DFT results

Fe2Pt3Ni3 (P4mm, No. 99), uniaxial [001] strain of -2% by MACE-MPA-0 (machine-learned potential) => total energy per atom referenced to zero strain 2.889 meV per atom, uniaxial stress (+ tensile, − compressive) -3.389 GPa
AsSI (Pnma, No. 62), biaxial ε∥ = +2%, (001) plane by r2SCAN+D3(BJ) => total energy per atom referenced to zero strain 3.152 meV per atom, average in-plane stress (tensile positive) 0.929 GPa
V2B3 (Cmcm, No. 63), [001]–[010] shear strain: +4.5% by PET-OMat-S (machine-learned potential) => total energy per atom referenced to zero strain 12.62 meV per atom, shear component of the stress tensor 10.83 GPa
InGa3Se3S (P3m1), +3% uniaxial strain along [1-100] by vdW-DF2 => total energy per atom referenced to zero strain 4.480 meV per atom, uniaxial stress (+ tensile, − compressive) 1.598 GPa
MnBr2 (C2/m, No. 12), [010]–[001] shear strain: +3% by LDA (VWN) (remark: doubtful: it includes the strain energy of another functional's geometry) => total energy per atom referenced to zero strain 0.115 meV per atom
In2Ga5As7 (P1, No. 1), biaxial ε∥ = +2.4%, (100) plane by r²SCAN => total energy per atom referenced to zero strain 11.47 meV per atom, average in-plane stress (tensile positive) 3.095 GPa
delta-MoN (P63mc, No. 186), [0001]–[1-100] shear strain: +4.5% by PET-OMAD-S (machine-learned potential) => total energy per atom referenced to zero strain 15.37 meV per atom, shear component of the stress tensor 12.21 GPa
anatase TiO2 (I41/amd), +2% uniaxial strain along [110] by SCAN => total energy per atom referenced to zero strain 2.406 meV per atom, uniaxial stress (+ tensile, − compressive) 3.735 GPa
AgAl (Pmmn, No. 59), +2.4% (010) biaxial strain, out-of-plane dimension fixed by GGA-PBEsol (remark: doubtful: it includes the strain energy of another functional's geometry) => total energy per atom referenced to zero strain 32.66 meV per atom
NbMoN2 (P-3m1, No. 164), uniaxial [0001] strain of -4.5% by PET-OMAD-S (machine-learned potential) => total energy per atom referenced to zero strain 40.57 meV per atom, uniaxial stress (+ tensile, − compressive) -27.86 GPa
HfNbTi2O8 (P422), -2.4% biaxial strain in the (100) plane by SevenNet-0 (machine-learned potential) (remark: doubtful: the cells may differ in a second way, such as a distortion that only some of them made, so their differences needn't come from the stated change) => total energy per atom referenced to zero strain 6.917 meV per atom, average in-plane stress (tensile positive) -7.586 GPa
GeSn4 (R-3m, No. 166), +2.4% strain along [010], no Poisson relaxation by SevenNet-l3i5 (machine-learned potential) => total energy per atom referenced to zero strain 2.876 meV per atom, uniaxial stress (+ tensile, − compressive) 1.119 GPa
Re3Te2Se2Br, two-dimensional (2D) nanosheet, in-plane εxx = εyy = +1.5% by GGA-PBE => total energy per atom referenced to zero strain 2.584 meV per atom, mean in-plane stress (σxx + σyy)/2 (negative in compression) 1.119 N/m
Sb4S3Te3 (C2/m, No. 12), biaxial ε∥ = +2%, (001) plane by r2SCAN+D3(BJ) => total energy per atom referenced to zero strain 4.103 meV per atom, average in-plane stress (tensile positive) 1.082 GPa
ZrMo2O8, two-dimensional (2D) nanosheet, in-plane uniaxial ε = +1.6%, ⊥ shortest lattice translation by GGA-PBEsol => total energy per atom referenced to zero strain 0.895 meV per atom, 2D uniaxial stress σ (positive in tension) 0.880 N/m
In4NPAs2 (Pm, No. 6), uniaxial [010] strain of +1.2% by GGA-PBE => total energy per atom referenced to zero strain 0.825 meV per atom, uniaxial stress (+ tensile, − compressive) 0.932 GPa
Ru3Ir (Pmm2), +1.5% biaxial strain in the (010) plane, other dimensions held by PET-MAD-S 1.6 (machine-learned potential) => total energy per atom referenced to zero strain 11.59 meV per atom, average in-plane stress (tensile positive) 8.738 GPa
Ga6SeS5 (Cm, No. 8), biaxial ε∥ = +1%, (100) plane by SevenNet-l3i5+D3(BJ) (machine-learned potential) => total energy per atom referenced to zero strain 0.734 meV per atom, average in-plane stress (tensile positive) 0.526 GPa
NiRu (R-3m, No. 166), biaxial ε∥ = +2.4%, (0001) plane by CHGNet 0.3.0 (machine-learned potential) => total energy per atom referenced to zero strain 15.32 meV per atom, average in-plane stress (tensile positive) 7.848 GPa
fcc Cu, uniaxial [111] strain of +1% by EAM (force field) => total energy per atom referenced to zero strain 0.728 meV per atom, uniaxial stress (+ tensile, − compressive) 2.060 GPa
Li2LuCl5 (I4/m, No. 87), uniaxial [110] strain of -1.5% by DFT-LDA => total energy per atom referenced to zero strain 0.532 meV per atom, uniaxial stress (+ tensile, − compressive) -0.462 GPa
WMoS3Se (P3m1, No. 156), biaxial ε∥ = +1.6%, (0001) plane by PET-OMat-S+D3(BJ) (machine-learned potential) => total energy per atom referenced to zero strain 7.267 meV per atom, average in-plane stress (tensile positive) 3.945 GPa
Ta4Co6RhCu (Cm), -0.8% biaxial strain in the (100) plane by SevenNet-l3i5 (machine-learned potential) => total energy per atom referenced to zero strain 1.485 meV per atom, average in-plane stress (tensile positive) -2.285 GPa
hexagonal GaN, biaxial ε∥ = +2%, (0001) plane by Stillinger-Weber (force field) => total energy per atom referenced to zero strain 11.54 meV per atom, average in-plane stress (tensile positive) 7.910 GPa